r²SCAN+rVV10 run on bare Cu(111) surface, RuO4 adsorbed on a full inhibitor layer of 2,2,6,6-tetramethyl-3,5-heptanedione (enol) (bound by Hthd → C11H19O2* + ½ H2; 1.3 per nm²), A = 1.48 nm² per cell (remark: not checked against measurements; the inhibitors move aside, over an unknown barrier) finished: adsorption energy for molecular (undissociated) adsorption, negative if favourable = -4.10 eV
HSE06 (partly with r²SCAN force constants) + T-matrix and Boltzmann transport run on cubic BN, Sb_B, defect charge +2, conc. 1E20 cm-3, temp. 300 K, relaxation-time approx., w/o free-carrier scattering (remark: the same calculation in r2SCAN missed its lab check on dopants that give free carriers; the defect's scattering is probably a little low; from a small supercell, whose images affect the defect strongly) finished: phonon frequency at 50% cumulative lattice thermal conductivity = 12 THz, phonon mean free path ℓ at which the normalised accumulated κ is 50% = 84 nm
a collision-limit estimate on PBE0-D3(BJ) with Lindemann falloff run on gas-phase reaction cod → cyclo[CH2CH2CHCHCH2CHCHCH] + H, cod: 1,5-cyclooctadiene (remark: not checked against measurements) finished: log10 of an upper bound on the rate constant in s⁻¹ at 300 °C, in 100 Pa of N2 = -13.3
ωB97M-V//ωB97X-D3(BJ) run on the gas-phase dissociation SnMe4⁺ → SnMe3⁺ + CH3 (remark: not checked against measurements) finished: 0 K dissociation energy = 0.68 eV